Calculated properties

## Ag4 As1 Cu1 Ga1 (P4/mmm)
SevenNet-0 (machine-learned potential) results
remark: doubtful: it relaxed to a cell whose proportions differ from the given one's by over 8%
volume per atom: 18 A^3/atom

## Cu2ZnSiS2Se2 (Fmm2), at 2 GPa
rev-vdW-DF2 results
volume per atom: 19 A^3/atom